First-principles data

formula & system & method & remark & result \\
\hline
amorphous In-Ga-Zn-O (In:Ga:Zn = 1:4:1) & O atom (bonded to 1 In, 1 Ga and 1 Zn at 1.81 to 2.12 Å), defect-free quenched configuration #6 & r2SCAN meta-GGA & such values missed their lab check; a learned potential made the glass & quadrupole coupling C_Q of ¹⁷O 5.39 MHz; field-gradient asymmetry η 0.40 \\
amorphous Ga-Zn-O with Ga:Zn = 1:2 & O atom (bonded to 4 Zn; 3.17 Å from the defect) at an O vacancy (charge +2; the missing O was bonded to 1 Ga and 3 Zn; nearest metals Zn at 2.1 Å, Zn at 2.3 Å, Zn at 2.5 Å, Ga at 3.1 Å and Zn at 3.3 Å) & HSE06 on r²SCAN geometries & such values missed their lab check; a learned potential made the glass; includes a lasting rearrangement of the glass & quadrupole coupling C_Q of ¹⁷O 1.27 MHz \\
amorphous Ga-Zn-O with Ga:Zn = 2:1 & O atom (bonded to 2 Ga and 1 Zn; 3.08 Å from the defect) at an O vacancy (charge 0; the missing O was bonded to 3 Ga; nearest metals Ga at 1.4 Å, Ga at 1.9 Å, Ga at 2.7 Å, Zn at 3.2 Å and Ga at 3.5 Å) & LAK on r²SCAN geometries & such values missed their lab check; a learned potential made the glass & quadrupole coupling C_Q of ¹⁷O 4.81 MHz \\
amorphous In-Ga-Zn oxide (In:Ga:Zn = 5:1:6) & O atom (bonded to 3 In and 1 Zn; 2.71 Å from the defect) at an O vacancy (charge 0; the missing O was bonded to 2 In and 2 Zn; nearest metals In at 1.6 Å, In at 1.9 Å, Zn at 2.3 Å, Zn at 2.7 Å and Zn at 2.9 Å) & r2SCAN meta-GGA & such values missed their lab check; a learned potential made the glass; the sign means little, as η is near 1 & quadrupole coupling C_Q of ¹⁷O 1.25 MHz; field-gradient asymmetry η 0.91 \\
amorphous In-Zn-O with In:Zn = 5:1 & O atom (bonded to 2 In and 1 Zn; 3.21 Å from the defect) at an O vacancy holding one H (charge +1; as H on metal; the missing O was bonded to 4 In; nearest metals In at 2.0 Å, In at 2.3 Å, In at 2.5 Å, In at 2.9 Å and Zn at 3.4 Å) & HSE06 on r²SCAN geometries & such values missed their lab check; a learned potential made the glass & quadrupole coupling C_Q of ¹⁷O 2.67 MHz \\
amorphous Ga2O3 (a-Ga2O3) & O atom (bonded to 3 Ga; 2.69 Å from the defect) at an O vacancy holding one H (charge +1; as H on metal; the missing O was bonded to 3 Ga; nearest metals Ga at 1.7 Å, Ga at 1.9 Å, Ga at 2.3 Å, Ga at 3.0 Å and Ga at 3.7 Å) & LAK on r²SCAN geometries & such values missed their lab check; a learned potential made the glass & quadrupole coupling C_Q of ¹⁷O 5.57 MHz \\
amorphous In-Zn-O with In:Zn = 1:3 & O atom (bonded to 1 In and 2 Zn; to 1 In and 3 Zn without the defect; 2.84 Å from the defect) at interstitial H (charge -1; as H on metal; nearest metals Zn at 1.6 Å, Zn at 1.7 Å, In at 3.0 Å, Zn at 3.0 Å and In at 3.1 Å) & LAK on r²SCAN geometries & such values missed their lab check; a learned potential made the glass; the structure isn't a minimum in HSE06; usually not the lowest form at this charge; the sign means little, as η is near 1 & quadrupole coupling C_Q of ¹⁷O 0.98 MHz \\
amorphous In-Ga-Zn-O (In:Ga:Zn = 3:2:1) & O atom (bonded to 1 In, 1 Ga and 1 Zn; 3.97 Å from the defect) at interstitial H (charge -1; as a hydroxyl; nearest metals Ga at 2.5 Å, In at 2.6 Å, Zn at 2.6 Å, Zn at 3.0 Å and In at 3.1 Å) & LAK on r²SCAN geometries & such values missed their lab check; a learned potential made the glass; it may ionize in a larger cell; metals trap two of the electrons, and in HSE06 such forms are almost never as stable as charge +1; includes a lasting rearrangement of the glass & quadrupole coupling C_Q of ¹⁷O 4.51 MHz \\
amorphous In-Ga-O with In:Ga = 3:1 & O atom (bonded to 3 In and 1 Ga at 1.88 to 2.28 Å), defect-free quenched configuration #6 & HSE06 on r²SCAN geometries & such values missed their lab check; a learned potential made the glass & quadrupole coupling C_Q of ¹⁷O -3.44 MHz \\
amorphous In-Ga-Zn-O (In:Ga:Zn = 2:3:1) & O atom (bonded to 2 In and 1 Ga; 3.97 Å from the defect) at an O vacancy (charge 0; the missing O was bonded to 2 In and 2 Ga; nearest metals In at 1.9 Å, Ga at 1.9 Å, Ga at 2.4 Å, In at 2.4 Å and In at 3.6 Å) & HSE06 on r²SCAN geometries & such values missed their lab check; a learned potential made the glass & quadrupole coupling C_Q of ¹⁷O 4.06 MHz \\
amorphous In-Ga-Zn-O (In:Ga:Zn = 1:3:6) & O atom (bonded to 2 Ga and 1 Zn; 3.76 Å from the defect) at interstitial H (charge -1; as a hydroxyl; nearest metals Ga at 2.5 Å, Zn at 2.7 Å, Ga at 2.8 Å, Zn at 2.9 Å and In at 2.9 Å) & r2SCAN meta-GGA & such values missed their lab check; a learned potential made the glass; metals trap two of the electrons, and in HSE06 such forms are almost never as stable as charge +1; includes a lasting rearrangement of the glass; the sign means little, as η is near 1 & quadrupole coupling C_Q of ¹⁷O 5.11 MHz; field-gradient asymmetry η 0.90 \\
amorphous In-Ga-O with In:Ga = 1:1 & O atom (bonded to 1 In and 2 Ga at 1.86 to 2.17 Å), defect-free quenched configuration #8 & r2SCAN meta-GGA & such values missed their lab check; a learned potential made the glass & quadrupole coupling C_Q of ¹⁷O 5.02 MHz; field-gradient asymmetry η 0.56 \\
amorphous In-Ga-Zn oxide (In:Ga:Zn = 3:1:2) & O atom (bonded to 2 In and 1 Zn; 3.19 Å from the defect) at an O vacancy holding one H (charge -1; as H on metal; the missing O was bonded to 1 In and 3 Zn; nearest metals Zn at 1.7 Å, Zn at 1.9 Å, In at 2.0 Å, Zn at 2.1 Å and Zn at 3.3 Å) & LAK on r²SCAN geometries & such values missed their lab check; a learned potential made the glass; it may ionize in a larger cell; metals trap two of the electrons, and in HSE06 such forms are almost never as stable as charge +1 & quadrupole coupling C_Q of ¹⁷O 5.10 MHz \\
amorphous Ga-Zn oxide (Ga:Zn = 1:1) & O atom (bonded to 3 Ga; 2.49 Å from the defect) at an O vacancy holding two H (charge 0; as two H on metals; the missing O was bonded to 2 Ga and 1 Zn; nearest metals Ga at 1.7 Å, Ga at 2.0 Å, Zn at 2.4 Å, Zn at 3.0 Å and Zn at 3.3 Å) & r2SCAN meta-GGA & such values missed their lab check; a learned potential made the glass & quadrupole coupling C_Q of ¹⁷O 6.12 MHz; field-gradient asymmetry η 0.20 \\
amorphous In-Zn-O with In:Zn = 1:1 & O atom (bonded to 2 In and 2 Zn; 3.09 Å from the defect) at an O vacancy holding one H (charge -1; as H on metal; the missing O was bonded to 1 In and 2 Zn; nearest metals Zn at 1.7 Å, Zn at 1.9 Å, In at 2.1 Å, Zn at 3.3 Å and Zn at 3.5 Å) & HSE06 on r²SCAN geometries & such values missed their lab check; a learned potential made the glass; it may ionize in a larger cell; metals trap two of the electrons, and in HSE06 such forms are almost never as stable as charge +1 & quadrupole coupling C_Q of ¹⁷O -0.88 MHz \\
amorphous In-Ga-Zn-O (In:Ga:Zn = 2:1:3) & O atom (bonded to 1 In and 3 Zn; 2.74 Å from the defect) at an O vacancy holding two H (charge 0; as two H on metals; the missing O was bonded to 3 In and 1 Zn; nearest metals In at 2.0 Å, In at 2.1 Å, Zn at 2.5 Å, In at 2.6 Å and Zn at 3.2 Å) & LAK on r²SCAN geometries & such values missed their lab check; a learned potential made the glass & quadrupole coupling C_Q of ¹⁷O -1.03 MHz \\